DFT results

At the r²SCAN+U level, FeAu2F8 [P21/c] shows a ΔE$_{f}$ of -1.60 eV/atom.
According to DFT-r2SCAN, Na$_{2}$PdO$_{2}$ [Immm] has a ΔE$_{f}$ of -1.24 eV/atom.
According to DFT-r2SCAN, Ca4Zn3Ge [R-3m] has a ΔE$_{f}$ of -0.35 eV/atom.
According to r²SCAN+U, Na$_{2}$CuMgF$_{6}$ [P2$_{1}$/c] has a ΔE$_{f}$ of -2.92 eV/atom.